{"compound": "alpha-Mg2C3", "system": "Ta replacing Mg, substituted fraction x = 1/16", "method": "r2SCAN", "lattice constant a [angstrom]": 5.275, "b lattice parameter [angstrom]": 6.438, "c [angstrom]": 3.688, "avg. dopant–NN distance (5 neighbors) [angstrom]": 2.159, "change in average atomic volume [%]": -0.024}
{"compound": "TaNb3Mo", "space_group": "P-1, #2", "system": "Bi replacing Ta, substituted fraction x = 1/6", "method": "r2SCAN", "lattice constant a [angstrom]": 5.470, "b lattice parameter [angstrom]": 5.442, "c [angstrom]": 6.515, "avg. dopant–NN distance (14 neighbors) [angstrom]": 3.079, "change in average atomic volume [%]": 1.141}
{"compound": "W2Mo2STe7", "space_group": "P1, #1", "method": "r2SCAN+rVV10", "lattice constant a [angstrom]": 3.489, "b lattice parameter [angstrom]": 6.042, "c [angstrom]": 14.54}
{"compound": "Ba3Ti4O9", "space_group": "R-3m, #166", "method": "r2SCAN", "lattice constant a [angstrom]": 5.653, "c [angstrom]": 22.91}
{"compound": "Chevrel-phase NpMo6Se8", "space_group": "R-3", "method": "PBEsol", "lattice constant a [angstrom]": 9.254, "c [angstrom]": 11.85, "experiment": "a = 9.45, c = 11.91 Å (rhombohedral, hexagonal axes)"}
{"compound": "Zr3S2Se3Te", "space_group": "Cm, #8", "method": "HSE06+D3", "lattice constant a [angstrom]": 14.51, "b lattice parameter [angstrom]": 3.769, "c [angstrom]": 9.041, "crystallographic density Dx [g/cm3]": 4.936, "mean nearest-neighbor separation [angstrom]": 2.623, "cell angle beta (conventional cell) [deg]": 107.1}
{"compound": "CdRh4Zn2Ge", "space_group": "P4/mmm, #123", "method": "r2SCAN", "lattice constant a [angstrom]": 4.263, "c [angstrom]": 6.211, "crystallographic density Dx [g/cm3]": 10.70, "mean nearest-neighbor separation [angstrom]": 2.604, "mean bond length at the Cd site for 8-fold coordination [angstrom]": 2.710}
{"compound": "Nb6C5N", "space_group": "P-31m, #162", "method": "r2SCAN", "lattice constant a [angstrom]": 5.356, "c [angstrom]": 5.366}
{"compound": "RbK2LaBr6", "space_group": "R3, #146", "system": "Ba replacing La, substituted fraction x = 1/4", "method": "r2SCAN", "lattice constant a [angstrom]": 8.252, "c [angstrom]": 21.53, "avg. dopant–NN distance (6 neighbors) [angstrom]": 3.208, "change in average atomic volume [%]": 1.377}
{"compound": "Pt5SnSb", "space_group": "P4/mmm, #123", "system": "Bi replacing Sb, substituted fraction x = 1/4", "method": "r2SCAN", "lattice constant a [angstrom]": 4.011, "c [angstrom]": 7.733, "avg. dopant–NN distance (8 neighbors) [angstrom]": 2.770, "change in average atomic volume [%]": 1.040}
{"compound": "Sc3CP", "space_group": "Cmcm", "system": "N substituting for C, 1 in 6", "method": "r2SCAN", "lattice constant a [angstrom]": 3.514, "b lattice parameter [angstrom]": 11.04, "c [angstrom]": 8.508, "avg. dopant–NN distance (6 neighbors) [angstrom]": 2.274, "change in average atomic volume [%]": -0.856}
{"compound": "La2Pd6Zn", "space_group": "P-3m1", "method": "r2SCAN", "lattice constant a [angstrom]": 5.766, "c [angstrom]": 5.912, "crystallographic density Dx [g/cm3]": 9.576, "mean nearest-neighbor separation [angstrom]": 2.616, "closest atom–atom distance [angstrom]": 2.516}
{"compound": "ordered Zr0.5Ti0.5Te2", "space_group": "P2/m, #10", "system": "Bi replacing Te (next to 1 Ti and 2 Zr), substituted fraction x = 1/16", "method": "r2SCAN+D3(BJ)", "lattice constant a [angstrom]": 6.618, "b lattice parameter [angstrom]": 3.874, "c [angstrom]": 6.717, "avg. dopant–NN distance (3 neighbors) [angstrom]": 2.960, "change in average atomic volume [%]": -0.667}
{"compound": "Ca4N2ClI", "space_group": "R-3m, #166", "system": "C replacing N, substituted fraction x = 1/8", "method": "r2SCAN", "lattice constant a [angstrom]": 3.744, "c [angstrom]": 41.65, "avg. dopant–NN distance (6 neighbors) [angstrom]": 2.538, "change in average atomic volume [%]": 1.112}
{"compound": "Ni7Au2", "space_group": "P-31m", "system": "Fe substituting for Ni (next to 6 Au and 6 Ni), 1 in 21", "method": "r2SCAN", "lattice constant a [angstrom]": 4.549, "c [angstrom]": 6.219, "avg. dopant–NN distance (12 neighbors) [angstrom]": 2.623, "change in average atomic volume [%]": 0.633}
{"compound": "Rb3FeO3", "space_group": "C2/m, #12", "system": "F replacing O (5-fold site), substituted fraction x = 1/12", "method": "HSE06", "lattice constant a [angstrom]": 7.473, "b lattice parameter [angstrom]": 11.53, "c [angstrom]": 7.009, "avg. dopant–NN distance (2 neighbors) [angstrom]": 2.264, "change in average atomic volume [%]": 3.018}
{"compound": "CaGa2O4", "space_group": "Fd-3m, #227", "system": "Cd replacing Ca, substituted fraction x = 1/4", "method": "r2SCAN", "lattice constant a [angstrom]": 8.670, "avg. dopant–NN distance (4 neighbors) [angstrom]": 2.138, "change in average atomic volume [%]": -0.635}
{"compound": "HgZn3SeTe3", "space_group": "R3m, #160", "system": "Al replacing Hg (site 2 of 2), 16.7% Al substitution", "method": "r2SCAN", "lattice constant a [angstrom]": 4.308, "c [angstrom]": 85.42, "avg. dopant–NN distance (4 neighbors) [angstrom]": 2.615, "change in average atomic volume [%]": -0.507}
{"compound": "CaAu6Zn6", "space_group": "C2/m, #12", "method": "r2SCAN", "lattice constant a [angstrom]": 10.38, "b lattice parameter [angstrom]": 9.305, "c [angstrom]": 5.176}
{"compound": "BaCo2Si2", "system": "(101) film, about 11 Å thick (on the ordered crystal's own axes)", "method": "PBEsol", "lattice constant a [angstrom]": 3.877, "b lattice parameter [angstrom]": 12.55, "mean nearest-neighbor separation [angstrom]": 2.360, "geometric thickness (center to center of the outermost atoms) [angstrom]": 10.08}
{"compound": "Cu2ZnGeTe4", "space_group": "C2, #5", "method": "PBEsol", "lattice constant a [angstrom]": 8.474, "b lattice parameter [angstrom]": 11.90, "c [angstrom]": 5.992, "crystallographic density Dx [g/cm3]": 6.025, "mean nearest-neighbor separation [angstrom]": 2.562, "mean bond length at the Zn site for 4-fold coordination [angstrom]": 2.620, "experiment": "Cu2ZnGeTe4 (stannite, I-42m): density = 6.067 g/cm³ (300 K, X-ray)"}
{"compound": "CoS2", "space_group": "Pa-3, #205", "method": "PBEsol", "lattice constant a [angstrom]": 5.397, "crystallographic density Dx [g/cm3]": 5.199, "mean nearest-neighbor separation [angstrom]": 2.206, "closest atom–atom distance [angstrom]": 2.183, "experiment": "a = 5.52 Å (pyrite type), density = 4.82 g/cm³ (cattierite, 298 K, X-ray cell volume)"}
{"compound": "Pd2F5", "space_group": "P-1, #2", "system": "Cl replacing F (site 2 of 3), substituted fraction x = 1/20", "method": "PBEsol", "lattice constant a [angstrom]": 5.079, "b lattice parameter [angstrom]": 5.952, "c [angstrom]": 6.980, "avg. dopant–NN distance (2 neighbors) [angstrom]": 2.244, "change in average atomic volume [%]": 1.853}
{"compound": "NbV2", "space_group": "P63/mmc, #194", "system": "Hf replacing vanadium (6-fold site), substituted fraction x = 1/24", "method": "r2SCAN", "lattice constant a [angstrom]": 5.092, "c [angstrom]": 8.165, "avg. dopant–NN distance (6 neighbors) [angstrom]": 2.624, "change in average atomic volume [%]": 1.378}